Task: estimate the r²SCAN result for rhombohedral LaAuCu$_2$ (R3m, no. 160).
Answer: theoretical band gap 0.0 eV

Task: estimate the PBEsol result for monoclinic ScNbFeGe$_2$ (C2/m, no. 12).
Answer: theoretical band gap 0.0 eV